Within r2SCAN, SnInSr (No. 194) is found to have a nearest neighbours (In–Sn) of 2.93 Å, a nearest neighbours (Sr–In) of 3.27 Å and a nearest neighbours (Sr–Sn) of 3.47 Å. Within r²SCAN+rVV10, SnBa5Te6 (No. 12) is found to have a formation energy of -1.77 eV/atom. SnGaMo4C2 (No. 187) was studied in r2SCAN, where its electrons per atom (filled shells, Mo 4d) equals 5.2, its band centre from the Fermi level (filled shells, Mo 4d) equals -3.43 eV, its electrons per atom (filled shells, Ga 4s) equals 1.1, its band centre from the Fermi level (filled shells, Ga 4s) equals -6.81 eV, its electrons per atom (filled shells, Ga 4p) equals 2.1 and its band centre from the Fermi level (filled shells, Ga 4p) equals -3.41 eV. Within r2SCAN, AlScCa2S5 (No. 36) is found to have a shear modulus of 30.0 GPa, a Young's modulus of 75.2 GPa, a Poisson ratio of 0.25, a density of 2.73 g/cm³, a hydrostatic bulk modulus of 49.0 GPa and a universal anisotropy index of 1.1. Within r2SCAN, Ca2Sr3Ba4 (No. 12) is found to have a formation energy of 0.01 eV/atom. NbLa5N6 (No. 12) was studied in r2SCAN, where its electrons per atom (filled shells, La 5d) equals 1.5, its band centre from the Fermi level (filled shells, La 5d) equals -2.95 eV, its electrons per atom (filled shells, La 4f) equals 0.2, its band centre from the Fermi level (filled shells, La 4f) equals -2.46 eV, its electrons per atom (filled shells, Nb 4d) equals 2.9 and its band centre from the Fermi level (filled shells, Nb 4d) equals -3.86 eV. Fe5Sr4BaO15 (No. 123) was studied in r²SCAN+U, where its states at the Fermi level per eV per atom of its element (Ba 5d) equals 0.002, its states at the Fermi level per eV per atom of its element (Sr 4d) equals 0.002, its states at the Fermi level per eV per atom of its element (Fe 3d) equals 0.10 and its states at the Fermi level per eV per atom of its element (O 2p) equals 0.15. AlCoFeTi (No. 216) was studied in r²SCAN + spin-orbit coupling, where its r2SCAN gap with the coupling equals 0.42 eV. Cs4PtH6 (Im-3m) was studied in r²SCAN+rVV10, where its magnetic moment equals 0.14 μB/atom. BiAu2Ca (No. 38) was studied in r2SCAN, where its width of hyperbolic range equals 0.00 eV and its mean interband ε2 from 800 to 2500 nm equals 37. Within r2SCAN, WMo2 (Cmcm) is found to have a unscreened plasma energy of free electrons of 7.91 eV, a least unscreened plasma energy over polarisations of 7.85 eV, a lowest plasmon of 10.93 eV, a sunlight absorbed by an opaque piece of 35 %, a daylight through a 10 nm film of 15 % and a width of hyperbolic range of 0.00 eV. MnBi4Te7 (No. 12) was studied in r²SCAN+rVV10, where its mean spins with what they induce (Mn) equals 5 μB. GaSc2B2 (No. 65) was studied in r2SCAN, where its plasma frequency equals 4.07 eV, its rms Fermi velocity equals 5.61 ×10⁵ m/s, its resistivity times mean free path equals 17.7 ×10⁻¹⁶ Ω m², its lowest plasma frequency equals 3.34 eV, its highest plasma frequency equals 5.07 eV and its resistivity times mean free path along best axis equals 11.8 ×10⁻¹⁶ Ω m². Within r2SCAN, Ba2O2H2IBr (No. 156) is found to have an energy above hull of 29 meV/atom, a cohesive energy of 4.24 eV/atom, a density of 4.25 g/cm³ and a formation energy with spin-orbit coupling of -2.111 eV/atom. InS (No. 166) was studied in r²SCAN+rVV10, where its gap slope with pressure equals -6.0 meV/GPa, its computed gap slope with log volume equals 0.17 eV, its computed least direct gap slope with log volume equals 0.17 eV and its hydrostatic bulk modulus equals 29.1 GPa. Within r2SCAN, Np3Na3GeS8 (No. 166) is found to have a magnetic moment of 0.67 μB/atom.